Task: estimate the GGA-PBE result for V<sub>10</sub>NiSnSb<sub>4</sub> [I422, tetragonal].
Answer: a 10.09 angstrom and unit-cell edge length c 4.980 angstrom

Q: What does revPBE+D3(BJ) give for SrAl4 [I4/mmm] (+3% uniaxial strain along [001]) (remark: doubtful)?
A: The average DOS within approximately ±0.2 eV of the Fermi level is 0.261 states/eV per atom.